First-principles data

Ge dangling bond backed by Si_2Ge, with added Cl, in the interface region of SiO$_2$ on a strain-relaxed Si$_{0.5}$Ge$_{0.5}$(001) substrate, Si$_{0.5}$Ge$_{0.5}$ side of interface 2, d = 0.5 Å
functional: DFT-r2SCAN
remark: one site in one model; shallow levels aren't counted; a lower structure may be missing
charge state stable throughout the band gap of Si$_{0.5}$Ge$_{0.5}$: 0.00 e